At the r2SCAN level, the Zr3Pt/a-Al2O3 interface (remark: a learned potential made the glass) shows a separated-electrode WF of 3.412 eV and a work of adhesion W_ad for rigid separation of 3.340 J/m².
At the r2SCAN+rVV10 level, GaSe monolayer in contact with PtTe2 shows a work of adhesion W_adh for rigid separation of 0.226 J/m², an equilibrium interlayer distance d_eq of 3.622 angstrom, a contact work function of 4.417 eV and a change in vacuum level upon adsorption of the 2D material of -0.088 eV.
At the r2SCAN with HSE06 band edges level, AlGaSb2(110) with a ScAs overlayer (remark: this method failed a lab check: a barrier's change between two contacts on one III–V crystal; this method failed a lab check: a barrier's change between two nitrides or other such compounds on Si or Ge) shows an electron injection barrier of 0.62 eV and a hole injection barrier of 0.23 eV.
According to r2SCAN+rVV10, a LaRh2(110)/CaTiO3(100) stack has a shortest distance across the interface of 2.25 angstrom and an interfacial dipole shift of -0.28 eV.
At the r2SCAN+rVV10 level, a hexagonal CdSe(10-10)/SrCaGe(001) stack shows an interface separation energy of 1.13 J/m², a shortest distance across the interface of 2.53 angstrom and an interfacial dipole shift of 1.88 eV.
According to r2SCAN+rVV10 with HSE06 band edges, the Mo2GaC(0001)/MoO3(100) contact (remark: this method failed a lab check: a barrier's change between two metals on one substrate) has an electron injection barrier of 0.26 eV and a hole injection barrier of 2.95 eV.
According to r2SCAN+rVV10, a Zn(0001)/TiO2(101) (P4_2/mnm) stack has a shortest distance across the interface of 2.05 angstrom and an interfacial dipole shift of -0.26 eV.
According to r2SCAN+rVV10, a SiC(100) (F-43m)/LaP(100) stack has an interface separation energy of 3.64 J/m², a shortest distance across the interface of 1.84 angstrom and an interfacial dipole shift of 2.70 eV.
At the r2SCAN+rVV10 level, Im-3m W(111) on P-3m1 Pd3P2S8(0001) shows a shortest distance across the interface of 2.34 angstrom and an interfacial dipole shift of -1.40 eV.
At the HSE06 + spin-orbit coupling level, the Al0.5625Ga0.4375P/AlP heterojunction (substrate: AlP(001)) shows a ΔE_c (AlP relative to Al0.5625Ga0.4375P) of -0.238 eV, a ΔE_v (Al0.5625Ga0.4375P relative to AlP) of 0.274 eV, a calculated band gap of Al0.5625Ga0.4375P of 2.214 eV and a calculated band gap of AlP of 2.250 eV.
According to r2SCAN+rVV10, a NiSb(10-11)/KF(100) stack (remark: this method failed a lab check: work of separation) has an interface separation energy of 0.62 J/m².
According to r2SCAN+rVV10, a TbMg(100)/MoO3(100) stack has a shortest distance across the interface of 1.97 angstrom and an interfacial dipole shift of -3.52 eV.